Computed values

Within vdW-DF2, SiH2(NEt2)2 adsorbed on bare Ta(110) (coverage 0.81 per nm², intact) (remark: at best metastable, as a reacted form is lower in r2SCAN+rVV10) is found to have a length of the shortest adsorbate-to-surface Si-Ta bond of 2.70 Å.
The reaction O-H* + AsCl3 → O-AsCl2* + HCl (first ligand exchange) on hydroxylated α-Al$_2$O$_3$(0001) slab carrying 15.3 bridging OH groups per square nanometre (1.37 nm² supercell) was studied in HSE06-D3(BJ)//r2SCAN+rVV10 (remark: r2SCAN+rVV10 missed its lab check on barriers), where its E$_{act}$ (adsorbed reactants → TS) equals 0.42 eV, its energy of the activated complex with the isolated reactants taken as zero equals -0.53 eV, its backward activation energy from the adsorbed product complex equals 0.51 eV and its overall energy barrier including desorption (largest rise from any state to a subsequent one) equals 0.55 eV.